| crystal | system | theory | remark | E$_{seg}$,min (from a bulk Cu substitutional site, negative if bound) [eV] |
|---|---|---|---|---|
| fcc Cu Σ9 (221)[1-10] symmetrical tilt grain boundary with Sb impurity | area per solute atom of 0.77 nm² | RPBE | the same calculation in r2SCAN missed its lab check | -0.29 |